Q: What does PBEsol give for the (11-20) facet of CsRbClI in R3m, rhombohedral (slab thickness = 7.7 Å)?
A: The electron affinity is 1.71 eV.

Q: What does PBE+U give for a two-dimensional (2D) nanosheet of VF4?
A: The electron affinity is 6.33 eV.

Task: estimate the PBE+D3(BJ) result for a sheet of Mo2TeS3 in Cm (2 layers) (remark: doubtful).
Answer: electron affinity 3.56 eV

Task: estimate the rev-vdW-DF2 result for a two-dimensional (2D) nanosheet of γ-GaSe in R3m, rhombohedral (1L nanosheet).
Answer: electron affinity 4.13 eV
Experimentally, GaSe (phase not stated) has an electron affinity of 3.35 eV.

Task: estimate the PBE0@PBE result for the (001) facet of La2CdSnO6 in P2_1/c, monoclinic (slab thickness = 9.0 Å).
Answer: electron affinity 2.96 eV

Task: estimate the PBE+D3(BJ) result for the (100) surface of NaAg2SbS4 in I-42m (15.2 Å film).
Answer: electron affinity 4.45 eV

Q: What does PBE+D3(BJ) give for a two-dimensional (2D) nanosheet of WSSe in R3m, rhombohedral (2 layers thick) (remark: doubtful)?
A: The electron affinity is 3.27 eV.

Task: estimate the PBEsol+D3 result for a two-dimensional (2D) nanosheet of BiSbSe2Te in C2/m, monoclinic (2 layers thick).
Answer: electron affinity 4.63 eV